First-principles data

According to r²SCAN, BiSc(BO3)2 (space group R-3) (600 K) has a lattice thermal conductivity κL in the a direction of 2.9 W m⁻¹ K⁻¹, a b-axis lattice thermal conductivity of 2.9 W m⁻¹ K⁻¹ and a κL along c of 2.1 W m⁻¹ K⁻¹.
According to r²SCAN, YBi(PO4)2 (space group I-4m2) (300 K) has a phonon thermal conductivity in the a direction inside one 100 nm grain of 4.0 W m⁻¹ K⁻¹, a lattice thermal conductivity along the b axis within a single 100 nm grain of 4.0 W m⁻¹ K⁻¹ and a κL along c in a single 100 nm grain of 6.4 W m⁻¹ K⁻¹.